formula & symmetry & system & functional & result \\
\hline
Co3Si & Fm-3m & - & BLYP & electronic density of states near the Fermi level (within about 0.2 eV) 1.295 states/eV per atom; average Fermi velocity 2.043 10⁵ m/s; spin polarisation of the electronic states near the Fermi level -67.47 %; largest local magnetic moment (spin contribution) 1.406 μB \\
Ga2AlP2N & Cm & - & r²SCAN & volume per atom 16.8 Å3/atom \\
ordered Sr0.5Ca0.5I2 & P2/m & ε_biax = -1% in the (100) plane & HSE06+D3 & calculated direct band gap 4.733 eV; strain-induced change in total energy 0.850 meV/atom; mean in-plane stress (negative in compression) -0.301 GPa \\
B2PSb & P-4m2 & sheared by +2.25% between the [110] and [001] axes & PBEsol & strain-induced change in total energy 2.932 meV/atom; τ_shear 2.913 GPa \\